compound, case, functional, result
"hydroxylated monoclinic HfO2(-111), with 2.3 terminal OH and 2.3 bridging OH per nm²", "C atom (bonded to 3 H and Hf) of intact adsorbed HfCp2Me2, coverage 0.76 per nm²", r2SCAN+rVV10, shortest C–H bond 1.09 angstrom; longest C–H bond length 1.10 angstrom; bond length d(C-Hf) 2.26 angstrom; height h above the top non-H atom of the adsorbate-free slab 1.3 angstrom
α-quartz SiO2(10-10) with 7.6 vicinal silanols per nm², "C atom (bonded to 3 H and Al; C-Al 1.98 Å; one of 2 alike) of intact adsorbed AlMe3, 0.76 nm⁻² coverage", r2SCAN+rVV10, shortest C–H bond 1.09 angstrom; longest C–H bond length 1.10 angstrom; height h above the top non-H atom of the adsorbate-free slab 2.4 angstrom